First-principles data

Mg3RbCs2H9 (R-3m, No. 166) by DFT-PBEsol => transverse elastic wave velocity in the polycrystal 2.548 km s⁻¹, Debye temperature (elastic) 334.8 K
GaB3As3Sb (Cm, No. 8) by DFT-PBEsol => transverse elastic wave velocity in the polycrystal 3.167 km s⁻¹, Debye temperature (elastic) 410.7 K
Ti3Co4Zn (R-3m) by DFT-PBEsol => transverse elastic wave velocity in the polycrystal 3.091 km s⁻¹, Debye temperature (elastic) 447.6 K
Ra2SrSeS2 (C2/c) by PET-MAD-S 1.6+D3(BJ) (machine-learned potential) => transverse elastic wave velocity in the polycrystal 2.059 km s⁻¹, Debye temperature (elastic) 211.4 K
GaInMn6C2 (Fm-3m, No. 225) by PET-OMat-S (machine-learned potential) => transverse elastic wave velocity in the polycrystal 2.961 km s⁻¹, Debye temperature (elastic) 434.4 K
Zn2SrBaO4 (Pmn2_1, No. 31) by SevenNet-0+D3(BJ) (machine-learned potential) => transverse elastic wave velocity in the polycrystal 2.687 km s⁻¹, Debye temperature (elastic) 363.6 K
Cs2KRbCa4Sb4 (I4mm) by PET-OMat-S (machine-learned potential) => transverse elastic wave velocity in the polycrystal 1.585 km s⁻¹, Debye temperature (elastic) 150.8 K
Cd4Ca4Si3Ge (I4mm, No. 107) by DFT-PBEsol => transverse elastic wave velocity in the polycrystal 2.737 km s⁻¹, Debye temperature (elastic) 319.7 K
AgRbCsSb (Ama2, No. 40) by DFT-PBEsol => transverse elastic wave velocity in the polycrystal 1.153 km s⁻¹, Debye temperature (elastic) 114.0 K
Cd2Be2Se3Te (Pm, No. 6) by DFT-PBEsol => transverse elastic wave velocity in the polycrystal 2.031 km s⁻¹, Debye temperature (elastic) 236.6 K
Ti6Nb2VZn3 (Cmmm) by SevenNet-l3i5 (machine-learned potential) => transverse elastic wave velocity in the polycrystal 2.010 km s⁻¹, Debye temperature (elastic) 267.0 K
PtNi3Sc4Sb4 (P-43m, No. 215) by DFT-PBEsol => transverse elastic wave velocity in the polycrystal 2.971 km s⁻¹, Debye temperature (elastic) 368.1 K
ZnBeCd2S3Se (Pm, No. 6) by PET-OMAD-S (machine-learned potential) => transverse elastic wave velocity in the polycrystal 2.365 km s⁻¹, Debye temperature (elastic) 285.5 K
MgRbAsBrCl5 (P1, No. 1) by DFT-PBEsol => transverse elastic wave velocity in the polycrystal 1.562 km s⁻¹, Debye temperature (elastic) 167.6 K
Bi4Ir4Se3S (R3, No. 146) by PET-MAD-S 1.6 (machine-learned potential) => transverse elastic wave velocity in the polycrystal 2.457 km s⁻¹, Debye temperature (elastic) 294.6 K
CdZnHgSe3 (Cc, No. 9) by PET-OMat-S (machine-learned potential) => transverse elastic wave velocity in the polycrystal 1.731 km s⁻¹, Debye temperature (elastic) 190.4 K
ordered Sr0.5Ca0.5S2 (P2/c, No. 13) by HSEsol => transverse elastic wave velocity in the polycrystal 2.547 km s⁻¹, Debye temperature (elastic) 294.7 K
ZnCuIr2 (C2/m, No. 12) by DFT-PBEsol => transverse elastic wave velocity in the polycrystal 2.432 km s⁻¹, Debye temperature (elastic) 342.8 K
CoLuF6 (R-3, No. 148) by DFT-PBEsol => transverse elastic wave velocity in the polycrystal 2.129 km s⁻¹, Debye temperature (elastic) 273.8 K
InMgZr2 (Pmmm, No. 47) by HISS => transverse elastic wave velocity in the polycrystal 2.761 km s⁻¹, Debye temperature (elastic) 327.6 K
ZnLi2GeTe2Se2 (P1, No. 1) by DFT-PBEsol => transverse elastic wave velocity in the polycrystal 1.718 km s⁻¹, Debye temperature (elastic) 193.7 K
GaAlB3N5 (R3m) by hybrid DFT (HSE06) => transverse elastic wave velocity in the polycrystal 6.416 km s⁻¹, Debye temperature (elastic) 1069 K
Mg2Ge2PN3 (C2, No. 5) by PET-OMAD-S (machine-learned potential) => transverse elastic wave velocity in the polycrystal 3.739 km s⁻¹, Debye temperature (elastic) 518.1 K
Nb4CN3 (Fmm2, No. 42) by MACE-MPA-0 (machine-learned potential) => transverse elastic wave velocity in the polycrystal 4.174 km s⁻¹, Debye temperature (elastic) 624.9 K
W2SeO5 (I4/mmm, No. 139) by DFT-PBEsol => transverse elastic wave velocity in the polycrystal 3.558 km s⁻¹, Debye temperature (elastic) 473.8 K
ZrLuYP3 (Cmcm, No. 63) by PET-OMat-S (machine-learned potential) => transverse elastic wave velocity in the polycrystal 3.283 km s⁻¹, Debye temperature (elastic) 394.8 K
Zn3CdSe2STe (Cm, No. 8) by DFT-PBEsol => transverse elastic wave velocity in the polycrystal 2.102 km s⁻¹, Debye temperature (elastic) 242.3 K
pyrite-type magnesium fluoride by DFT (r2SCAN) => transverse elastic wave velocity in the polycrystal 4.342 km s⁻¹, Debye temperature (elastic) 669.6 K [expt.: MgF2 (rutile type, P42/mnm): Debye temperature 602 K (derived from elastic constants); MgF2 (rutile, P42/mnm): transverse speed of sound 4.14 km/s (polycrystal)]
NiZnO2 (Pmmm, No. 47) by DFT (r2SCAN) => transverse elastic wave velocity in the polycrystal 3.593 km s⁻¹, Debye temperature (elastic) 567.6 K
Ba2GaSi5In2 (Amm2) by PET-OMat-S (machine-learned potential) => transverse elastic wave velocity in the polycrystal 2.052 km s⁻¹, Debye temperature (elastic) 237.1 K
Hf3Co6AlIn2 (Immm) by MACE-MPA-0 (machine-learned potential) => transverse elastic wave velocity in the polycrystal 2.704 km s⁻¹, Debye temperature (elastic) 368.1 K
Fe2NiTe3 (R-3c) by DFT-PBEsol => transverse elastic wave velocity in the polycrystal 2.640 km s⁻¹, Debye temperature (elastic) 342.2 K